DFT results

crystal, space group, theory, remark, ⟨d⟩ from the Te site to its 6 NNs [Å]
Y6TeO12, R-3, GGA-PBE, doubtful, 1.982